With DFT-HSE06, we obtain for Ge2NbSc2Zr in P-4m2, #115 a C33 of 230.3 GPa, a C44 of 67.17 GPa and a Poisson's ratio (Hill) of 0.276. Calculations on AlCo2Ni in P4/mmm, #123 (at 6 GPa) with DFT-r2SCAN yield a net spin moment of 0.78 μB per atom. Calculations on double perovskite Ba2NbO6Sc in Fm-3m, #225 with N12 yield a formation enthalpy of -3.10 eV/atom. Calculations on CsI4KRb2 in Cmmm, #65 with PET-MAD-S 1.6 (machine-learned potential) yield a bulk modulus of 10 GPa. With PBEsol+SOC, we obtain for hexagonal gadolinium oxide in P-3m1, #164 (-3.6% biaxial strain in the (10-10) plane) a net spin moment of 2.78 μB per atom. With revTPSS, we obtain for CuIn2PSe2 in I-4m2 a cell volume per atom of 25.0 Å³ per atom. Calculations on BaFSe2Y in P4/mmm, #123 (-3% biaxial strain in the (001) plane) with r2SCAN+D3(BJ) yield a softest optical mode frequency at q = 0 (negative if unstable) of 41.48 cm^-1, an average high-frequency dielectric constant of 5.185, a polarization-averaged long-wavelength refractive index of 2.277 and a signed birefringence (n_ε − n_ω) of -0.329. Calculations on chalcopyrite BeSiAs2 in I-42d with DFT-HSE06 yield a computed band gap E_g of 1.69 eV. With vdW-DF-cx, we obtain for Cu5Pt2Rh in I4/mmm, #139 (remark: doubtful: it includes the strain energy of another functional's geometry) a formation enthalpy of -0.05 eV/atom. Calculations on Fe2Hf3Ni in P4/mmm, #123 with OFR2 yield a mean density of states in a window of roughly ±0.2 eV centred on E_F of 0.756 states/eV per atom. In the lab, LiNO2 (phase not stated) shows a formation enthalpy of -0.9649 eV/atom (298 K). With DFT-HSE06, we obtain for LiNO2 in Imm2, #44 a formation enthalpy of -0.89 eV/atom. With SevenNet-l3i5 (machine-learned potential), we obtain for CaIr2Ti2 in I4/mmm, #139 a Voigt–Reuss–Hill shear modulus of 20.93 GPa, a Hill Young's modulus E_H of 59.36 GPa, a C11 of 137.2 GPa, a C12 of 99.11 GPa, a C13 of 118.4 GPa and a C33 of 166.2 GPa. With DFT-HSE06, we obtain for Al4CaO8Sr in Pm, #6 a formation enthalpy of -3.13 eV/atom. Calculations on ThSi2-type yttrium disilicide in I4_1/amd, #141 with DFT-r2SCAN yield a mean density of states in a window of roughly ±0.2 eV centred on E_F of 0.381 states/eV per atom. With DFT-HSE06, we obtain for InN3ScY in P3m1, #156 (-1.5% biaxial strain in the (10-10) plane) a computed band gap E_g of 2.17 eV. Calculations on B2Hf2W in P4/mbm, #127 with DFT-PBEsol yield a C33 of 398.1 GPa, a C44 of 186.6 GPa, a Poisson's ratio (Hill) of 0.216, a longitudinal sound speed in the polycrystalline material of 5.562 km/s, a speed of sound (shear waves, polycrystal) of 3.347 km/s and a θ_D^el of 467.8 K.